Task: estimate the DFT (PBE) result for GeWO5 (Amm2) (remark: doubtful: it includes the strain energy of another functional's geometry).
Answer: energy of formation -1.61 eV/atom

Task: estimate the r2SCAN meta-GGA result for Ni3Cu3Sn2 (Pm).
Answer: energy of formation -0.06 eV/atom

Q: What does DFT (PBE) give for hexagonal In2ScAlO6 (#187) (remark: doubtful: it includes the strain energy of another functional's geometry)?
A: The energy of formation is -2.32 eV/atom.

Q: What does DFT (PBE) give for TiWRu2 (P4/mmm)?
A: The energy of formation is -0.28 eV/atom.